{"compound": "MoP2", "space_group": "C2/m, #12", "method": "PET-OMAD-S (machine-learned potential)", "formation energy [eV/atom]": -0.6}
{"compound": "MnTe", "space_group": "P-3m1, #164", "system": "Fe_Mn, under -3% of biaxial strain in the (0001) plane, 1 in 18", "method": "PBE", "DOS within ~0.4 eV of E_F [states/eV per atom]": 0.366, "spin polarization near the Fermi level [%]": 17.92, "net spin magnetic moment per cell [μB]": 1.129, "maximum site-projected spin moment [μB]": 3.904}
{"compound": "(0001)-oriented Al2S3 surface", "space_group": "R-3c, #167", "system": "8.2 Å film", "method": "WC", "remark": "doubtful: it includes the strain energy of another functional's geometry", "surface energy σ [J/m^2]": 0.1}
{"compound": "As2Se3", "space_group": "R-3m, #166", "system": "2D slab, 2 layers", "method": "HSE06", "computed energy band gap [eV]": 0.9, "experiment": "bulk As2Se3 (amorphous): optical gap = 1.7 eV (optical absorption edge)"}
{"compound": "WS2", "system": "P_S in a sheet, under -2% of biaxial strain in its plane, 1 in 24", "method": "PET-MAD-S 1.6+D3(BJ) (machine-learned potential)", "ΔE_sub [eV]": 1.5}
{"compound": "ordered Sb2S1.5Se1.5", "space_group": "P2/m, #10", "system": "2D slab, 1 layer", "method": "PBE+D3(BJ)", "cleavage energy E_cl [J/m^2]": 0.3}
{"compound": "(001)-oriented NiCu surface", "space_group": "P4/nmm, #129", "system": "7.0 Å film", "method": "EAM (force field)", "surface energy σ [J/m^2]": 2.2}
{"compound": "wurtzite MgTe", "space_group": "P63mc", "method": "HSEsol", "computed width of the largest electronic gap close to E_F [eV]": 3.078, "computed E_LUMO − E_HOMO [eV]": 3.078, "experiment": "band gap = 3.49 eV (β, wurtzite, direct)"}
{"compound": "HfSeTe", "space_group": "P3m1, #156", "system": "2D slab, 1 layer", "method": "PBE+D3(BJ)", "work function φ [eV]": 4.7}
{"compound": "LuLa", "space_group": "P-6m2", "system": "(11-20) surface, 7.1 Å film", "method": "PBEsol", "surface energy σ [J/m^2]": 0.9}
{"compound": "(11-20)-oriented TaWN2 surface", "space_group": "P3m1, #156", "system": "4.5 Å film", "method": "PBEsol", "remark": "doubtful: the cells may differ in a second way, such as a distortion that only some of them made, so their differences needn't come from the stated change", "average nearest-neighbor distance [angstrom]": 1.989, "shortest interatomic distance d_min [angstrom]": 1.932}
{"compound": "(110)-oriented rock-salt AlN surface", "system": "5.7 Å film", "method": "PBEsol", "surface energy σ [J/m^2]": 3.3}
{"compound": "(100)-oriented ordered Zr0.8Ti0.2C surface", "space_group": "C2/m, #12", "system": "19.0 Å film", "method": "PW91", "work function φ [eV]": 3.0}
{"compound": "HfTaTe4", "space_group": "P2/m, #10", "method": "rev-vdW-DF2", "DOS within ~0.2 eV of E_F [states/eV per atom]": 0.503}
{"compound": "In2AlNSb2", "space_group": "I-4m2, #119", "method": "PBEsol", "formation energy [eV/atom]": 0.2}
{"compound": "CoSb2Te4", "space_group": "R-3m, #166", "method": "optB88-vdW", "net magnetization [μB/atom]": 0.1}
{"compound": "Mg2SnSiN4", "space_group": "I-4", "system": "Sb substituting for Si, 1 in 4", "method": "PBEsol", "remark": "doubtful: it includes the strain energy of another functional's geometry", "ΔE_sub [eV]": 5.3}
{"compound": "ZnTe", "system": "(10-10) slab, about 7 Å thick", "method": "PBEsol", "conduction band minimum below the vacuum level [eV]": 3.4}
{"compound": "ordered Hf0.75Zr0.25N", "space_group": "P4/mmm, #123", "system": "Mo_Zr, 1 in 4", "method": "r²SCAN", "ΔE_sub [eV]": 3.1}
{"compound": "ZrNi", "system": "(010) film, about 15 Å thick, with Ti for the outermost Zr", "method": "PBEsol", "DOS within ~0.2 eV of E_F [states/eV per atom]": 1.030}
{"compound": "TiTaAl4", "space_group": "P2/m, #10", "method": "PBE", "DOS within ~0.4 eV of E_F [states/eV per atom]": 0.419}
{"compound": "β-Ga2O3", "space_group": "C2/m", "method": "PBE0@PBE", "computed energy band gap [eV]": 4.4, "experiment": "band gap = 4.8 eV (approximate)"}
{"compound": "PdTa2S3Se3", "space_group": "Cm", "system": "sheet, 2 layers", "method": "PBE+D3(BJ)", "cleavage energy E_cl [J/m^2]": 0.5}
{"compound": "LiAgIn2Te4", "space_group": "I-4, #82", "system": "Na_Li, 1 in 4", "method": "PET-MAD-S 1.6+D3(BJ) (machine-learned potential)", "ΔE_sub [eV]": 0.4}